[DFT (r2SCAN)] Ba₃PtGa₃ (C2/m, no. 12): states at Fermi level with spin-orbit coupling = 0.49 per eV per atom
[r²SCAN+rVV10] Fe₂TaS₃ (P2₁/m, no. 11): states at Fermi level with spin-orbit coupling = 0.23 per eV per atom, cohesive energy with spin-orbit coupling = 5.14 eV/atom